Calculated properties

optB88-vdW predicts that orthorhombic Hf3AlN2 (Immm) has a density of states within about 0.2 eV of the Fermi energy of 0.290 states/eV per atom.
r²SCAN+SOC predicts that Au2Cu3In (P-6m2) has a density of states within about 0.2 eV of the Fermi energy of 0.273 states/eV per atom.
PBEsol predicts that tetragonal Zr5Hg (P4/mmm) has a density of states within about 0.2 eV of the Fermi energy of 1.083 states/eV per atom.
optB88-vdW gives Mg5Au (P4/mmm) (on the lattice of Mg5Ni) a density of states within about 0.2 eV of the Fermi energy of 0.364 states/eV per atom.
WC gives cubic CaAlF6 (Fm-3m) a density of states within about 0.2 eV of the Fermi energy of 1.401 states/eV per atom.
MS1 predicts that cubic CdSc3O (Pm-3m) has a density of states within about 0.2 eV of the Fermi energy of 0.466 states/eV per atom.
HSE06 predicts that tetragonal TiVGe (I4/mmm) has a density of states within about 0.2 eV of the Fermi energy of 0.427 states/eV per atom.
HSE06 predicts that orthorhombic SrCaIr2Fe2Si4 (C222) has a density of states within about 0.2 eV of the Fermi energy of 0.385 states/eV per atom.